According to PET-OMAD-S (machine-learned potential), the (110) surface of gamma-TiAl (space group P4/mmm) (6.0 Å film) has a surface energy of 1.82 J m-2. At the GGA-PBE level, the (010) surface of GaTaO4 (space group Pmc21) (5.0 Å film) shows a surface energy of 0.28 J m-2. At the r²SCAN+D3(BJ) level, the (010) surface of Si2N2O (space group Cmc21) (8.2 Å film) (remark: doubtful: it includes the strain energy of another functional's geometry) shows a surface energy of 2.44 J m-2. According to PET-OMat-S (machine-learned potential), the ordered Ta0.5Nb0.5N(11-20) surface (space group P-6m2) (4.4 Å film) has a surface energy of 2.63 J m-2. According to PBE+D3, the (11-20) surface of CuBi (space group P63/mmc) (6.5 Å film) has a surface energy of 0.93 J m-2. According to BLYP, the (010) surface of wolframite InTaO4 (space group P2/c) (11.6 Å film) (remark: doubtful: it includes the strain energy of another functional's geometry) has a surface energy of 0.56 J m-2. At the CHGNet 0.3.0 (machine-learned potential) level, the MoFe2B4(001) surface (space group Immm) (12.5 Å film) shows a surface energy of 1.10 J m-2. According to GGA-PBEsol, the (010) surface of Ag2CuSb (space group Pmn21) (10.3 Å film) has a surface energy of 0.53 J m-2. According to GGA-PBEsol, the ordered BaSi1.5Ge0.5(010) surface (space group Imm2) (9.4 Å film) has a surface energy of 0.78 J m-2. At the r²SCAN+D3(BJ)-ATM level, the YScInN3(010) surface (space group Imm2) (4.7 Å film) shows a surface energy of 1.18 J m-2. According to WC, the TlAlPAs(11-20) surface (space group P3m1) (10.3 Å film) (remark: doubtful: it includes the strain energy of another functional's geometry) has a surface energy of 0.40 J m-2. According to PET-OMAD-S+D3(BJ) (machine-learned potential), the Cd2Zn2S3Te(11-20) surface (space group P3m1) (6.1 Å film) has a surface energy of 0.49 J m-2.